| Compound | Case | Theory | Remark | Energy per atom relative to the bulk metal [eV] | Eb/n relative to isolated gas-phase atoms (positive = bound) [eV] | Fragmentation energy into adsorbed clusters of 3 and 2 atoms [eV] |
|---|---|---|---|---|---|---|
| 5-atom Mo cluster on the bare m-ZrO2(-111) surface | lowest form found, unreacted with the surface | r2SCAN+rVV10 | this method missed its lab check | 2.41 | 3.58 | 3.21 |